Simulation summary

crystal, space group, case, theory, remark, result
La2CuZnAs2O2, #115, at 300 kelvin, r²SCAN, "metallic, and in good metals electrons carry most of the heat; the lattice part leaves out scattering by electrons, so may be too high", lattice thermal conductivity (a) 6.4 W/(m K); lattice thermal conductivity (b) 6.4 W/(m K); lattice thermal conductivity (c) 1.8 W/(m K)
Ca2MgO3 (calcium magnesium oxide), #164, -, HSE, -, electronic permittivity 3.31; refractive index 1.82; birefringence 0.001; reflectance below the gap 0.085; electronic polarisability 7.64 Å³ per formula unit